Computed values

At the vdW-DF level, tetragonal Li2TiMoO6 (P4/mmm) (at 20 GPa) shows an average volume per atom of 10.7 Å³ per atom.